Calculations on the etch step (*N)SiCl3 + HF(g) → *NH + SiCl3F(g) (HF breaking the last Si-N back bond; once the site has reacted with 2 HCl) on β-Si₃N₄(0001) with Cl and NH coverages of 6.0 and 6.0 nm⁻² (1.50 nm² cell) with r2SCAN+rVV10 (remark: includes the strain of a crowded layer) yield a N–H distance of the newly created bond at the product geometry of 1.01 Å. Calculations on the etch step *NH + HF(g) → F (on 1 Al) + *NH-H (HF splitting its H-F bond) on AlN(10-10) passivated by one OH on each outermost Al and one H on each outermost N (0.93 nm² cell) with r2SCAN+rVV10 (remark: the surface is metastable, as it has a lower form) yield an equilibrium length of the newly formed N-H bond in the optimized product structure of 1.02 Å. With r2SCAN+rVV10, we obtain for the etch step (*NH)Si(CH3)3 + HF(g) → *NH2 + SiF(CH3)3(g) (HF breaking the last Si-N back bond) on α-cristobalite SiO₂(101) slab terminated by 4.9 single Si–OH groups per nm² of surface (1.63 nm² cell) a N–H distance of the newly created bond at the product geometry of 1.02 Å.